{"compound": "gas-phase reaction Ti(C5Me5)(OMe)3 → Ti(C5Me5)H(OMe)2 + HCHO", "method": "CCSD(T)//PBE0-D3(BJ)", "remark": "not checked against measurements", "reaction enthalpy at 298 K [kJ mol⁻¹]": 211.0}
{"compound": "bcc Mo(110) / Hf-terminated CuAl2-type Hf2Si(110) junction", "system": "lowest layer listed first, 10 and 3 surface cells matched, strain within 1%, close-packed rows parallel", "method": "r2SCAN + Landauer transport", "remark": "this method missed its lab check on sharp joins of pure metals; an idealized interface; it has moments that may be an artifact; a lower structure may exist", "resistance-area product [fΩ m²]": 4.73, "average probability that an electron coming from the lower Mo is reflected [%]": 87.3, "mean electron reflection probability for incidence from the upper Hf₂Si [%]": 48.6, "Landauer–Büttiker conductance per unit area [×10¹⁵ S/m²]": 0.1436}
{"compound": "antipolar orthorhombic (Pbca) ZrO2 with Sr on 3.12% of the cation sites and compensating vacancies on 1.56% of the O sites", "system": "clamped to the polar phase's (111) plane at +1% biaxial strain, in its own lowest orientation, one quasi-random Zr31SrO63 cell", "method": "r2SCAN+rVV10", "remark": "not checked against measurements", "short lattice constant of the pseudocubic cell [Å]": 5.076, "intermediate pseudocubic lattice parameter [Å]": 5.129, "long-axis lattice parameter of the pseudocubic cell [Å]": 5.299}
{"compound": "the reaction C2H2* → CHC* + H* on Si/Ti-terminated Ti5Si3(0001)", "method": "harmonic transition-state theory on RPBE//rev-vdW-DF2", "remark": "its magnetic state may differ from rev-vdW-DF2's; the program warned about an electronic state; the barrier may be too low, as DFT didn't follow the whole path", "log10 kf(200 °C) in s⁻¹": 2.4, "log10 kf(300 °C) in s⁻¹": 4.3, "log10 kf(400 °C) in s⁻¹": 5.7, "log10 kb (s⁻¹ per site, unit coverages) at 300 °C": -1.0}
{"compound": "Ga dangling bond back-bonded to three N atoms near the interface of SiO₂ on the polar faces of GaN", "system": "0.7 Å into the GaN from interface 1, the Ga face, (0001), of GaN against SiO2, total charge 0, reaction: Ga• + H2O → Ga-OH + H", "method": "RPBE", "remark": "one path at one site in one model; the released atom ends up bonded, not free; not checked against measurements", "initial-state energy relative to the isolated neutral dangling bond and gas-phase H₂O [eV]": -0.53}
{"compound": "silicon (Si)", "space_group": "Fd3̄m", "system": "ordered alloy with Al substituting for 1 of 16 Si atoms, neutral Si₁₅Al supercell, space group F4̄3m, (111)[112̄] shear, all other stress components relaxed", "method": "PBEsol", "remark": "not checked against measurements; earlier instabilities weren't tested", "ideal shear strength (first maximum of the true stress) [GPa]": 5.83, "engineering shear strain γ at the ideal shear strength [%]": 28, "solute-induced relative change in the ideal shear strength (ISS) of the host [%]": -13.0}
{"compound": "formation of the [ZrCl₃(OH)₂(H₂O)]⁻ anion by H⁺ release from aqueous [ZrCl₃(OH)(H₂O)₂]", "method": "ωB97M-V/SMD//B3LYP-D4 with no outer waters and a literature proton hydration energy", "remark": "this method missed its lab check; the method's mean absolute error on like measurements is 4.1 log units", "pK_a at 25 °C": -0.7, "ΔG°_rxn(25 °C) [kJ mol⁻¹]": -4.1}
{"compound": "bare Cu(111)", "system": "tetrakis(ethylmethylamido)hafnium adsorbed on a full inhibitor layer of 3-hexyne (bound by hexyne → C6H9* + ½ H2; 2.7 per nm²), 1.48 nm² cell", "method": "rev-vdW-DF2//r2SCAN+rVV10", "remark": "not checked against measurements", "energy of molecular adsorption, with negative values meaning bound [eV]": -0.67}
{"compound": "Al/Nb-terminated A15 Nb3Al(100) with a flat, clean surface", "system": "1×1 lateral periodicity", "method": "r2SCAN", "remark": "not checked against measurements", "interband reflection probability of electrons": 0.36}
{"compound": "(110)-oriented TiO₂/SiO₂ superlattice in the rutile structure", "system": "1 and 3 cation planes in turn, stress-free, space group Pmm2, the ideal rutile cell's axes a ≤ b, single domain at 0 K and fixed strain", "method": "r2SCAN+rVV10 with PBEsol's Born charges and ε∞", "remark": "this method missed its lab check; undoped rutile TiO2 comes out much too soft", "relative permittivity perpendicular to the layers, evaluated between ±1 MV/cm": 16.4, "electric-field-induced polarisation along the stacking direction at 1 MV/cm [μC cm⁻²]": 1.37, "stored energy density at an out-of-plane field of 1 MV/cm [J/cm³]": 0.68}
{"compound": "Al(CH3)3 adsorbed on the bare TaC(100) surface", "system": "undissociated, 0.78 molecules/nm²", "method": "r2SCAN+rVV10", "remark": "this method missed its lab check; counts from the monomer, though the vapour can be largely dimers", "adsorption energy E_ads (negative = exothermic) [eV]": -2.21}
{"compound": "amorphous indium zinc oxide with an atomic In:Zn ratio of 1:2", "system": "Zn atom (bonded to 4 O; 2.32 Å from the defect) at interstitial H (charge +1; as a hydroxyl; nearest metals Zn at 2.3 Å, Zn at 2.4 Å, In at 2.4 Å, Zn at 2.4 Å and In at 2.8 Å)", "method": "r2SCAN", "remark": "such values missed their lab check; a learned potential made the glass; the sign means little, as η is near 1", "C_Q (e²qQ/h) of ⁶⁷Zn [MHz]": 10.2, "EFG tensor asymmetry": 0.99}
{"compound": "wurtzite ZnO containing 33.3 at.% magnesium relative to total cations", "system": "(0001) film, -1% biaxial strain, one Zn₃₂Mg₁₆O₄₈ SQS, lowest-barrier unconstrained switching path found, 48 f.u.", "method": "r2SCAN+rVV10", "remark": "not checked against measurements", "polarization reversal barrier [meV per formula unit]": 64.6}
{"compound": "Si-terminated PtSi(011) slab (axes b < a < c) carrying adsorbed CH₃N", "method": "rev-vdW-DF2", "remark": "the surface itself rearranges", "q_ads (Bader) [e]": -1.36, "Δφ on adsorption at 1.58 nm² per adsorbate [eV]": -0.36, "highest harmonic vibrational frequency of the adsorbate [cm^-1]": 2995}
{"compound": "amorphous InGaZnO4 of low density (4.75 g/cm³)", "system": "O atom (bonded to 3 In; 3.97 Å from the defect) at an O vacancy holding two H (charge 0; as two H on metals; the missing O was bonded to 2 In, 1 Ga and 1 Zn; nearest metals Zn at 2.0 Å, Ga at 2.4 Å, In at 2.5 Å, In at 2.5 Å and Ga at 3.3 Å)", "method": "HSE06 on r2SCAN geometries", "remark": "such values missed their lab check; a learned potential made the glass", "¹⁷O quadrupole coupling C_Q (eQV_zz/h) [MHz]": 3.10}
{"compound": "tetragonal Ca₅Hg₃", "space_group": "I4/mcm", "system": "r²SCAN geometry", "method": "PBEsol", "ballistic conductance per unit area across the (001) plane [×10¹⁵ S/m²]": 0.336, "ballistic conductance per unit area across the (100) plane [×10¹⁵ S/m²]": 0.309, "ballistic conductance per unit area across the (110) plane [×10¹⁵ S/m²]": 0.322, "ballistic conductance per unit area across the (101) plane [×10¹⁵ S/m²]": 0.328, "ballistic conductance per unit area across the (111) plane [×10¹⁵ S/m²]": 0.331}
{"compound": "oxygen vacancy near the a-SiO₂/a-InGaZnO₄ interface (model 2)", "system": "1.8 Å into the amorphous SiO2 from interface 1, total charge 0, reaction: Si-Si + H2O → Si-OH + H-Si", "method": "r2SCAN+rVV10", "remark": "one path at one site in one model; the bonds that change differ from those named; may include a change elsewhere in the stack; more than one step, with one saddle converged; not checked against measurements", "ETS − E(site⁰) − E(H₂O, gas) [eV]": -0.34}
{"compound": "baddeleyite-type hafnia", "system": "F-on-O substitution neighboring a missing O atom, charge 0, spin 1/2, on the O site with 4 Hf at a mean 2.20 Å and the O site with 3 Hf at a mean 2.08 Å, about C1 symmetry, nucleus: Hf with 5 O at 2.09 to 2.22 Å and 1 F at 2.21 Å, with the most spin", "method": "HSE06", "remark": "hardly checked against measurements for such a metal; the orbital term is left out, and may be large; the isotropic part lacks core polarization", "A_iso(¹⁷⁷Hf) [MHz]": -13.2, "¹⁷⁷Hf anisotropic hyperfine parameter b (A∥ = a + 2b) [MHz]": 8.25}
{"compound": "MoC", "space_group": "P-6m2", "system": "dissolved Co, rich limits set by the pure elements or spontaneous vacancies, ignoring other compounds", "method": "optB86b-vdW on r2SCAN geometries", "remark": "the same calculation in r2SCAN missed its lab check", "equilibrium activation energy Q for diffusion via Mo vacancies in the Mo-rich limit, measured from its lowest-energy site [eV]": 8.74, "Q (V_C mechanism, equilibrium, Mo-rich, from the most stable site) [eV]": 5.34, "Q (V_Mo mechanism, equilibrium, C-rich, from the most stable site) [eV]": 8.29, "equilibrium activation energy Q for diffusion via C vacancies in the C-rich limit, measured from its lowest-energy site [eV]": 6.69}
{"compound": "[Cd(C₂H₃N₃)(H₂O)₅]²⁺ complex in water", "system": "octahedral, singlet, ligand bound by 1 ring N, protonated at ring N; ligand, in any protonation state: 1,2,4-triazole", "method": "B3LYP-D4/C-PCM with no outer waters", "highest vibrational wavenumber in the harmonic approximation [cm^-1]": 3830}
{"compound": "GaAs (F-43m) with Se on 3.7% of the As sites (8.1×10²⁰ cm⁻³)", "system": "periodic array of neutral dopants, at the undoped r2SCAN lattice, no spin-orbit coupling", "method": "r2SCAN", "remark": "the same calculation in HSE06 missed its lab check", "theoretical Eg(charged) − Eg(neutral) for the undoped host with as many extra electrons in jellium [eV]": -0.005}
{"compound": "the gas-phase dissociative ionization e⁻ + Ir(acac)(CO)2 → Ir(acac)(CO) + CO⁺ + 2 e⁻", "system": "acac: acetylacetonato", "method": "ωB97M-V//ωB97X-D3(BJ)", "remark": "not checked against measurements", "thermodynamic threshold energy at 0 K [eV]": 17.03}
{"compound": "monoclinic zirconium dioxide", "space_group": "P2₁/c", "system": "Ge-on-Zr substitution", "method": "r2SCAN", "QTAIM charge of the Ge atom with the defect in the +2 charge state [e]": 2.53, "QTAIM charge of the Ge atom with the defect in the 0 charge state [e]": 2.49, "QTAIM charge of the Ge atom with the defect in the -2 charge state [e]": 1.43}
{"compound": "gas-phase dissociative ionization e⁻ + Hf(NH2)(NMe2)3 → Hf(NMe2)3 + NH2⁺ + 2 e⁻", "method": "PBE0-D3(BJ)//ωB97X-D3(BJ)", "remark": "not checked against measurements", "thermodynamic threshold energy at 0 K [eV]": 15.57}